{"compound": "pristine Cu(111) compared to a-HfO2 with a surface OH density of 6.7 per nm²", "system": "initial uptake of tetrakis(tert-butoxo)hafnium after the inhibitor pyridine (100 Pa; a full layer wherever it stays), precursor at 10 Pa", "method": "transition-state theory on optB88-vdW//r2SCAN+rVV10 (no better than guessing on published processes)", "remark": "r2SCAN+rVV10 missed its lab check on sticking probabilities; first steps on ideal surfaces, not a film's selectivity; one patch of a glass that a learned potential made; this approach missed its lab check on selectivity; uptake on Cu(111) is rough", "log10(R_Cu(111)/R_HfO2) for uptake at 150 °C": -0.5}